Simulation summary

r2SCAN+rVV10 run on Ca2O6Sr [No. 15] finished: atomic volume = 13.2 Å³ per atom
DFT (r2SCAN) run on NSbThZn [No. 129] finished: atomic volume = 21.2 Å³ per atom